Computed values

Ga-Zn-O in the amorphous phase (Ga:Zn at. ratio 1:5), O atom (bonded to 4 Zn at 1.95 to 2.02 Å) (the lower in coupling of 2 such), quenched structure 1, no defects; HSE06 on r2SCAN geometries (remark: such values missed their lab check; a learned potential made the glass); ¹⁷O quadrupole coupling constant (C_Q): 0.83 MHz
amorphous In-Ga-Zn oxide (In:Ga:Zn = 5:1:6), O atom (bonded to 1 In and 3 Zn at 1.95 to 2.19 Å), defect-free, quenched sample 4; r2SCAN with semicore states (remark: such values missed their lab check; a learned potential made the glass); ¹⁷O quadrupole coupling constant (C_Q): -1.82 MHz
a-InGaZnO₄ model prepared by cooling at 270 K/ps, O atom (bonded to 2 In and 1 Ga; 3.45 Å from the defect) at interstitial H (charge +1; as a hydroxyl; nearest metals Zn at 2.6 Å, In at 2.6 Å, In at 2.7 Å, Ga at 3.4 Å and Ga at 3.4 Å); HSE06 on r2SCAN geometries (remark: such values missed their lab check; a learned potential made the glass); ¹⁷O quadrupole coupling constant (C_Q): 6.47 MHz
amorphous mixed oxide of indium, gallium and zinc in the atomic proportions 1:1:4, O atom (bonded to 2 In, 1 Ga and 1 Zn at 1.88 to 2.36 Å), quenched structure 4, no defects; r2SCAN with semicore states (remark: such values missed their lab check; a learned potential made the glass); ¹⁷O quadrupole coupling constant (C_Q): 1.76 MHz
amorphous mixed oxide of indium, gallium and zinc in the atomic proportions 2:1:1, O atom (bonded to 1 In, 1 Ga and 2 Zn; 2.73 Å from the defect) at an O vacancy holding one H (charge -1; as H on metal; the missing O was bonded to 3 In and 1 Zn; nearest metals In at 2.0 Å, In at 2.1 Å, Zn at 2.3 Å, In at 2.5 Å and Zn at 3.3 Å); HSE06 on r2SCAN geometries (remark: such values missed their lab check; a learned potential made the glass; it may ionize in a larger cell; metals trap two of the electrons, and in HSE06 such forms are almost never as stable as charge +1; includes a lasting rearrangement of the glass); ¹⁷O quadrupole coupling constant (C_Q): 3.06 MHz
amorphous mixed oxide of indium, gallium and zinc in the atomic proportions 1:3:6, O atom (bonded to 1 Ga and 3 Zn; 2.99 Å from the defect) at an O vacancy holding one H (charge +1; as H on metal; the missing O was bonded to 2 Ga and 2 Zn; nearest metals Ga at 1.8 Å, Ga at 2.3 Å, Zn at 2.3 Å, Zn at 2.5 Å and Zn at 3.2 Å); HSE06 on r2SCAN geometries (remark: such values missed their lab check; a learned potential made the glass); ¹⁷O quadrupole coupling constant (C_Q): -2.57 MHz
amorphous In-Ga-Zn oxide (In:Ga:Zn = 4:1:1), O atom (bonded to 3 In; 2.35 Å from the defect) at an O vacancy holding two H (charge 0; as two H on metals; the missing O was bonded to 4 In; nearest metals In at 2.2 Å, In at 2.2 Å, In at 2.2 Å, In at 2.3 Å and In at 3.7 Å); DFT-r2SCAN (remark: such values missed their lab check; a learned potential made the glass; includes a lasting rearrangement of the glass); ¹⁷O quadrupole coupling constant (C_Q): 6.13 MHz; asymmetry parameter of the nuclear quadrupole interaction: 0.34
amorphous mixed oxide of indium, gallium and zinc in the atomic proportions 1:1:2, O atom (bonded to 3 In and 1 Ga; 3.90 Å from the defect) at an O vacancy holding two H (charge 0; as two H on metals; the missing O was bonded to 2 In and 2 Zn; nearest metals Zn at 1.8 Å, In at 2.2 Å, In at 2.4 Å, Zn at 3.0 Å and Ga at 3.4 Å); DFT-r2SCAN (remark: such values missed their lab check; a learned potential made the glass); ¹⁷O quadrupole coupling constant (C_Q): 3.24 MHz; asymmetry parameter of the nuclear quadrupole interaction: 0.88
In-Ga-O in the amorphous phase (In:Ga at. ratio 1:2), O atom (bonded to 1 In and 2 Ga; 2.75 Å from the defect) at an O vacancy holding one H (charge +1; as H on metal; the missing O was bonded to 2 In and 1 Ga; nearest metals Ga at 1.9 Å, In at 2.2 Å, In at 2.4 Å, Ga at 3.0 Å and Ga at 3.4 Å); DFT-r2SCAN (remark: such values missed their lab check; a learned potential made the glass); ¹⁷O quadrupole coupling constant (C_Q): 6.33 MHz; asymmetry parameter of the nuclear quadrupole interaction: 0.46
amorphous In-Ga-Zn oxide (In:Ga:Zn = 5:1:3), O atom (bonded to 3 In and 1 Zn; 2.91 Å from the defect) at interstitial H (charge -1; as H on metal; nearest metals In at 1.8 Å, In at 2.1 Å, Zn at 2.3 Å, In at 3.2 Å and In at 3.3 Å); DFT-r2SCAN (remark: such values missed their lab check; a learned potential made the glass; usually not the lowest form at this charge; includes a lasting rearrangement of the glass; the sign means little, as η is near 1); ¹⁷O quadrupole coupling constant (C_Q): 1.40 MHz; asymmetry parameter of the nuclear quadrupole interaction: 0.99
amorphous Ga-Zn oxide (Ga:Zn = 5:1), O atom (of a hydroxyl; neighbours Ga at 1.96 Å (which has 5 O), Ga at 2.02 Å (5 O), Ga at 2.30 Å (5 O); H at 0.974 Å; 0.97 Å from the defect) at interstitial H (charge -1; as a hydroxyl; nearest metals Ga at 2.5 Å, Ga at 2.6 Å, Ga at 2.6 Å, Ga at 2.7 Å and Ga at 2.8 Å); DFT-r2SCAN (remark: such values missed their lab check; a learned potential made the glass; metals trap two of the electrons, and in HSE06 such forms are almost never as stable as charge +1); ¹⁷O quadrupole coupling constant (C_Q): -6.89 MHz; asymmetry parameter of the nuclear quadrupole interaction: 0.35
amorphous In-Ga-Zn oxide (In:Ga:Zn = 3:2:1), O atom (bonded to 1 In and 2 Ga; 2.69 Å from the defect) at an O vacancy (charge 0; the missing O was bonded to 2 In and 1 Ga; nearest metals In at 1.7 Å, In at 1.8 Å, Ga at 2.4 Å, In at 3.0 Å and Ga at 3.4 Å); DFT-r2SCAN (remark: such values missed their lab check; a learned potential made the glass); ¹⁷O quadrupole coupling constant (C_Q): 5.35 MHz; asymmetry parameter of the nuclear quadrupole interaction: 0.67